## LiLaTi2O6 (space group I-42m), external pressure of 3 GPa
mBJ results
calculated electronic band gap: 3.07 eV

## In2SeS, sheet
vdW-DF-cx results
calculated electronic band gap: 1.53 eV

## Cr5Se8 (space group P-3m1), at 2 GPa
DFT (PBEsol) results
calculated electronic band gap: 0.00 eV

## SnCdO2 (space group P4mm), in the SnZnO2 lattice
PBE+D3(BJ) results
calculated electronic band gap: 0.46 eV